First-principles data

| formula | space group | functional | result |
|---|---|---|---|
| Cs3CdI5 | Pnma | r2SCAN+rVV10 | nearest neighbours (Cd–I) 2.77 Å; nearest neighbours (Cs–I) 3.70 Å |
| ZrRhP | P21/m | r²SCAN | nearest neighbours (Rh–P) 2.41 Å; nearest neighbours (Zr–P) 2.67 Å |
| PtSbTe4 | P2/m | r2SCAN+rVV10 | nearest neighbours (Pt–Te) 2.72 Å; nearest neighbours (Sb–Te) 2.99 Å |
| ScMgNiZn | F-43m | r²SCAN | nearest neighbours (Mg–Ni) 2.75 Å; nearest neighbours (Sc–Ni) 2.75 Å; nearest neighbours (Sc–Zn) 2.75 Å |
| Ag2Cu3F8 | P-1 | r2SCAN+U | nearest neighbours (Cu–F) 1.87 Å; nearest neighbours (Ag–F) 2.38 Å |
| In2CrPuO8 | Cmmm | r2SCAN+U | nearest neighbours (Cr–O) 1.86 Å; nearest neighbours (Pu–O) 2.03 Å; nearest neighbours (In–O) 2.13 Å |
| BaPd4P2 | Cmmm | r²SCAN | nearest neighbours (Pd–P) 2.33 Å; nearest neighbours (Ba–P) 3.48 Å |
| LaZrNi2Ge2 | P-3m1 | r²SCAN | nearest neighbours (Ni–Ge) 2.43 Å; nearest neighbours (Zr–Ni) 2.73 Å; nearest neighbours (La–Ge) 3.20 Å |